Simulation summary

Mn3As (I-4, No. 82) by DFT (r2SCAN) → ρ 6.55 g cm⁻³, E_hull (compound itself excluded from the hull) 50 meV/atom, crystal binding energy relative to isolated atoms 3.36 eV atom⁻¹, total DOS at the Fermi energy 0.54 per eV per atom
Rh6Sn5Bi (P21/m, No. 11) by DFT (r2SCAN) → ρ 10.32 g cm⁻³, E_hull (compound itself excluded from the hull) 0 meV/atom, crystal binding energy relative to isolated atoms 4.71 eV atom⁻¹, total DOS at the Fermi energy 0.41 per eV per atom
NdZn4 (Cmcm, No. 63) by DFT (r2SCAN) → ρ 7.27 g cm⁻³, E_hull (compound itself excluded from the hull) -8 meV/atom, total DOS at the Fermi energy 0.44 per eV per atom
Ca5Pb3Zr8O24 (R3, No. 146) by DFT (r2SCAN) → ρ 5.89 g cm⁻³, E_hull (compound itself excluded from the hull) 34 meV/atom, crystal binding energy relative to isolated atoms 6.56 eV atom⁻¹
Nb8V2Tc4O7 (P4/mmm, No. 123) by DFT (r2SCAN) → ρ 8.24 g cm⁻³, E_hull (compound itself excluded from the hull) 57 meV/atom, crystal binding energy relative to isolated atoms 6.62 eV atom⁻¹, total DOS at the Fermi energy 0.41 per eV per atom
CaCl2O2 (P-3m1, No. 164) by r2SCAN+rVV10 → ρ 2.50 g cm⁻³, E_hull (compound itself excluded from the hull) 271 meV/atom, crystal binding energy relative to isolated atoms 3.55 eV atom⁻¹ [observed: CaCl2O2 (phase not stated): density = 2.35 g/cm³ (298 K)]
PdSi3P4 (Pmn21, No. 31) by DFT (r2SCAN) → ρ 3.58 g cm⁻³, crystal binding energy relative to isolated atoms 4.21 eV atom⁻¹
InGaS2 (P2/m, No. 10) by r2SCAN+rVV10 → ρ 4.53 g cm⁻³, E_hull (compound itself excluded from the hull) 57 meV/atom, crystal binding energy relative to isolated atoms 3.64 eV atom⁻¹
As2O2S (P1, No. 1) by r2SCAN+rVV10 → ρ 3.73 g cm⁻³, E_hull (compound itself excluded from the hull) 11 meV/atom, crystal binding energy relative to isolated atoms 3.89 eV atom⁻¹
LuSbPo3 (Pnma, No. 62) by r2SCAN+rVV10 → ρ 8.38 g cm⁻³, E_hull (compound itself excluded from the hull) 44 meV/atom, crystal binding energy relative to isolated atoms 3.52 eV atom⁻¹
Rb2CuNbTe4 (Fddd, No. 70) by r2SCAN+rVV10 → ρ 4.84 g cm⁻³, E_hull (compound itself excluded from the hull) 4 meV/atom, crystal binding energy relative to isolated atoms 3.59 eV atom⁻¹
InGeI3 (R3c) by r2SCAN+rVV10 → ρ 4.75 g cm⁻³, E_hull (compound itself excluded from the hull) 156 meV/atom, crystal binding energy relative to isolated atoms 2.53 eV atom⁻¹
MnAlSi (P4/mmm) by r2SCAN+rVV10 → ρ 5.14 g cm⁻³, E_hull (compound itself excluded from the hull) 99 meV/atom, crystal binding energy relative to isolated atoms 4.25 eV atom⁻¹
rhenium selenide sulfide (ReSeS) (P-1, No. 2) by vdW-DF-cx → ρ 8.45 g cm⁻³, E_hull (compound itself excluded from the hull) 24 meV/atom
KCo2P2 (I4/mmm, No. 139) by DFT (r2SCAN) → ρ 4.15 g cm⁻³, E_hull (compound itself excluded from the hull) -84 meV/atom, crystal binding energy relative to isolated atoms 4.00 eV atom⁻¹, total DOS at the Fermi energy 0.34 per eV per atom
thallous hexafluorophosphate (TlPF6) (R-3, No. 148) by r2SCAN+rVV10 → ρ 5.29 g cm⁻³, E_hull (compound itself excluded from the hull) -145 meV/atom, crystal binding energy relative to isolated atoms 4.11 eV atom⁻¹ [observed: TlPF6 (cubic, Fm-3m): density = 4.6 g/cm³]